DFT results

Q: What does r²SCAN give for ZrPd2 (I4/mmm)?
A: The magnetic moment per atom is 0.0 Bohr magnetons per atom.

Task: estimate the r²SCAN result for CsSCN (Pnma).
Answer: magnetic moment per atom 0.0 Bohr magnetons per atom